Calculated properties

Within HSE06+D3, Li2Hg2S3 (I2_13, No. 199) is found to have a volume per atom of 24.1 A^3/atom.

Within r2SCAN, antiperovskite Ti3TlN is found to have a volume per atom of 14.9 A^3/atom.